Calculations on PdAu$_{2}$Cu$_{2}$Zn$_{2}$ (0 0 1) (space group #12) (12.5 Å film) with r2SCAN+SOC (remark: doubtful) yield a DOS within ~0.2 eV of E$_{F}$ of 0.303 states/eV per atom.